DFT results

compound; case; theory; remark; ΔN_Bader of the electrode due to the defect (positive for electrons gained); shortest distance across the vacancy, Hf-Hf [Å]
single missing O atom in a stack of monoclinic HfO2(010) between two TiN(001) electrodes with 3.7 further O atoms per nm²; 4.3 Å from the electrode's outer plane at interface 1, in the monoclinic HfO2, at a site bonded to 4 Hf, 9.4×10¹³ per cm²; DFT (r2SCAN); one site in one model; 1.01; 3.74